DFT results

According to MACE-MPA-0 (machine-learned potential), Ca1 Ge1 Hg1 Sr1 (#119) (remark: doubtful) has an energy of mixing from Sr2HgGe and Ca2HgGe in the Fm-3m structure of 13.72 meV/atom.